Computed values

Ru2CTe (space group Pmn21) (+1.6% biaxial strain in the (001) plane) was studied in PBE, where its longest distance from Te to its first shell of neighbours equals 3.093 Å and its strain normal to the (001) plane equals -2.187 %. orthorhombic Pb8S2Se3Te3 (space group #25) (under uniaxial strain of -1% in the [001] direction) was studied in PBE, where its longest distance from Te to its first shell of neighbours equals 3.413 Å and its mean transverse strain equals 0.112 %. Within PBE, orthorhombic Cd2HgTe3 (space group #21) (under biaxial strain of +2% in the (001) plane) is found to have a longest distance from Te to its first shell of neighbours of 2.896 Å and a strain normal to the (001) plane of -2.625 %. Within r²SCAN+D3(BJ), orthorhombic WMo3S6Te2 (space group #44) (under biaxial strain of +3% in the (010) plane) is found to have a longest distance from Te to its first shell of neighbours of 2.720 Å and a strain normal to the (010) plane of -1.197 %. Within r²SCAN+D3(BJ), monoclinic BiSb3SeTe5 (space group #8) (under biaxial strain of -2% in the (001) plane) is found to have a longest distance from Te to its first shell of neighbours of 3.223 Å and a strain normal to the (001) plane of 2.170 %. orthorhombic Cd5Hg2SeTe6 (space group #44) (under biaxial strain of +3% in the (001) plane) was studied in r²SCAN, where its longest distance from Te to its first shell of neighbours equals 2.872 Å and its strain normal to the (001) plane equals -4.269 %. orthorhombic ordered InTe0.5S0.5 (space group #46) (under biaxial strain of -1.2% in the (001) plane) was studied in PBEsol, where its longest distance from Te to its first shell of neighbours equals 2.817 Å and its strain normal to the (001) plane equals 0.991 %. Within PBE+D3(BJ), orthorhombic lanthanum tritelluride (space group #63) (under uniaxial strain of -1% in the [010] direction) is found to have a longest distance from Te to its first shell of neighbours of 3.380 Å and a mean transverse strain of 0.112 %.